Calculated properties

According to N12, Ti3Ir2NiIn2Si (Ama2) (remark: doubtful: it includes the strain energy of another functional's geometry) has a ΔEf of -0.65 eV per atom.
At the r2SCAN meta-GGA level, Y2Pt3PdCd2 (P3m1) shows a ΔEf of -0.92 eV per atom.
At the r2SCAN-L level, rhombohedral CuGaInO₄ (R3m) (remark: doubtful: it includes the strain energy of another functional's geometry) shows a ΔEf of -1.50 eV per atom.
According to DFT (PBEsol), trigonal BaCu₂MgP₂ (P3̄m1) has a ΔEf of -0.64 eV per atom.
At the PET-MAD-S 1.6 (machine-learned potential) level, rhombohedral AlAuS₂ (R3m) shows a ΔEf of -0.70 eV per atom.
According to SCAN+rVV10, orthorhombic AlCu₂Pt₂Ti₃ (Pmm2) (remark: doubtful: it includes the strain energy of another functional's geometry) has a ΔEf of -0.64 eV per atom.
According to LAK, monoclinic AsBIn₂P₂ (Cm) (remark: doubtful: it includes the strain energy of another functional's geometry) has a ΔEf of -0.14 eV per atom.
According to PET-MAD-S 1.6 (machine-learned potential), rhombohedral AuLuTe₂ (R3̄m) has a ΔEf of -0.77 eV per atom.